{"compound": "(100) face of Si0.5Ge0.5 with a dimer reconstruction of 2×1 periodicity and one chemisorbed hydrogen per dimer atom", "system": "recoil ejection of GeH from the surface, kick along the outward normal to the group GeH as a whole, which has 1 Ge-Ge and 2 Ge-Si bonds to the surface and whose Ge lies 1.46 Å below the highest atom, 1.22 nm² cell at 0 K", "method": "r²SCAN", "length of its Ge-Ge bond to the surface (before the kick) [Å]": 2.45, "mean length of its Ge-Si bonds to the surface (before the kick) [Å]": 2.43, "Ge-H bond length within the group (before the kick) [Å]": 1.54, "net Bader charge on the group before the kick [e]": -0.17}